compound & symmetry & case & theory & calculated smallest direct gap [eV] \\
\hline
H1 N1 Sr1 & #107 & - & WC & 1.767 \\
As1 O6 Sb1 Sr1 & #149 & - & r²SCAN & 4.095 \\
Rb2PdI6 & Fm-3m & (111) surface, 19.1 Å film & HSEsol & 0.708 \\
Hf2 Ni1 Pt1 Si2(11$\bar{2}$0) slab & #160 & 4.2 Å thick film & HSE & 0.490 \\